{"formula": "alpha-V2O5", "sg": "Pmmn", "case": "Mo on V's site", "xc": "r2SCAN+rVV10 with HSE06 band edges", "remark": "further charges may be stable", "luminescence band maximum for radiative capture of a hole by the defect with charge 0 [eV]": 2.21}
{"formula": "tetragonal perovskite barium titanate", "case": "H interstitial (Hᵢ)", "xc": "DD-RSH-CAM", "remark": "By its imaginary polar vibration the perfect crystal would distort at 0 K, and these numbers are for the undistorted form", "luminescence band maximum for radiative capture of a hole by the defect with charge 0 [eV]": 2.79}
{"formula": "eulytite-type bismuth germanate", "case": "Ge self-interstitial (Geᵢ)", "xc": "r2SCAN with HSE06 band edges", "luminescence band maximum for radiative capture of a hole by the defect with charge 0 [eV]": 0.90}